Calculated properties

| Compound | System | Theory | Remark | Result |
|---|---|---|---|---|
| O vacancy with added N near the amorphous SiO2/amorphous InGaZnO4 interface | z = 1.2 Å into amorphous InGaZnO4, with z = 0 at interface 2 | TASK | one site in one model; the glass itself may hold the carrier; the same calculation in HSE06 missed its lab check | 0/-1 CTL referenced to the VBM of amorphous InGaZnO4 0.33 eV |
| O vacancy with 2 of its neighboring O swapped for 2 N, near the a-Al2O3/a-InGaZnO4 interface | z = 1.2 Å into amorphous Al2O3, with z = 0 at interface 1 | r2SCAN | one site in one model; a metastable level in HSE06; the glass itself may hold the carrier; the defect moves or rebonds away from this site; includes a wider rearrangement of the stack; an unsure charge correction; the same calculation in HSE06 missed its lab check | +3/+2 CTL referenced to the VBM of amorphous InGaZnO4 0.83 eV |